1. RuOCp adsorbed on Ru(10-11): optB88-vdW//rev-vdW-DF2 (remark: the same calculation in rev-vdW-DF2 missed its lab check) energy of formation from Ru(s), CH4(g), H2O(g) and H2(g) 4.04 eV
2. single F-for-O substitution in a low-density model of amorphous InGaZnO4 at 5.53 g/cm³, O site with d(O–Ga) = 1.86 Å, d(O–Zn) = 1.94 Å and d(O–In) = 2.32, 2.40 Å in the defect-free cell, ε_F at CBM, μ = ½E(F2) and ½E(O2): DFT (r2SCAN) (remark: a learned potential made the glass; not checked against measurements; one site in one model) formation energy at charge +1 -1.00 eV
3. NH2NH adsorbed on Mo(110) with an O precoverage of 8.0 nm⁻², slab area 1.12 × 10⁻¹⁴ cm² per cell: RPBE//rev-vdW-DF2 (remark: the same calculation in rev-vdW-DF2 missed its lab check on clean surfaces) formation energy with NH3(g) and H2(g) as reference states 0.94 eV, change in adsorption energy relative to the clean surface (positive = weaker binding) 0.38 eV